YNb3N6 in C2 by r2SCAN -> E<sub>form</sub> -1.17 eV atom⁻¹
Sr2P2Se6 in P21/c by HSE06 -> calculated electronic band gap 3.18 eV